Computed values

| Formula | Symmetry | Case | Theory | Remark | E_f [eV per atom] |
|---|---|---|---|---|---|
| Ca5S4Se | C2/m | - | DFT-PBEsol | - | -2.19 |
| PbGeTe3 | P-31m | - | DFT-HSE06 | doubtful: it includes the strain energy of another functional's geometry | -0.15 |
| OsP4 | C2221 | - | DFT-PBEsol | - | -0.42 |
| Al5Sr | F-43m | - | DFT-HSE06 | doubtful: it includes the strain energy of another functional's geometry | 0.04 |
| ErTlSe2 | R-3m | - | DFT-PBEsol | - | -1.29 |
| RuTa3 | Pm-3n | - | DFT-r2SCAN | - | -0.30 |
| InCu4Y | F-43m | - | DFT (LDA) | doubtful: it includes the strain energy of another functional's geometry | -0.29 |
| BiCdLiF6 | P3 | - | RPA@r²SCAN | - | -2.56 |
| TiCdBaSe4 | P4/nbm | - | r²SCAN+SOC | - | -1.45 |
| Be2Ge2P3Bi | C2 | - | DFT-HSE06 | - | -0.14 |
| Sn2GaCuBa | I4mm | - | WC | - | -0.48 |
| Zr8FeNiCo2 | P422 | - | TM | - | -0.21 |
| Zr6CN5 | P-3m1 | - | mBEEF | - | -1.73 |
| Al3Ag2Ba | P6/mmm | - | PET-OMat-S (machine-learned potential) | - | -0.23 |
| AlGaB2AsP3 | Pm | - | DFT-HSE06 | - | -0.24 |
| GaZnScHf | F-43m | - | DFT-PBEsol | - | -0.41 |
| AlIn2PAs2 | Cm | - | DFT-PBEsol | - | -0.29 |
| Ba6GeO8 | Fm-3m | - | WC | doubtful: it includes the strain energy of another functional's geometry | -2.34 |
| RuSc2Mg3 | P4/mmm | - | DFT-HSE06 | doubtful: it includes the strain energy of another functional's geometry | -0.35 |
| Ti4AuInC2 | P-6m2 | - | DFT-PBEsol | - | -0.73 |
| Pt3Nb5 | Cmmm | - | DFT-HSE06 | - | -0.56 |
| Ag8TiZrSc2 | I4/mmm | - | AM05 | doubtful: it includes the strain energy of another functional's geometry | -0.18 |
| CuPdYLa | Amm2 | - | DFT-PBEsol | - | -0.49 |
| Li6Cl2IBr3 | P1 | - | DFT-r2SCAN | - | -1.85 |
| InAl2Co3Ir3Sc3 | Imm2 | - | DFT (LDA) | - | -0.71 |
| Pt2TiSe4Te2 | P-3m1 | - | r²SCAN+rVV10 | doubtful: it includes the strain energy of another functional's geometry | -0.69 |
| Dy2O2Se | P-3m1 | - | DFT-r2SCAN | - | -3.24 |
| Pd2YBaP2 | P-3m1 | - | DFT-r2SCAN | - | -1.27 |
| AgTeF6 | Fm-3m | - | SevenNet-0 (machine-learned potential) | - | -1.77 |
| InHf2C | R3m | - | r²SCAN+rVV10 | - | -0.85 |
| Cd2Ag2Ba2S5 | C2/m | - | DFT-r2SCAN | - | -1.24 |
| HgSrF4 | P4/mmm | 1 + 1 superlattice | DFT (LDA) | doubtful: it includes the strain energy of another functional's geometry | -2.90 |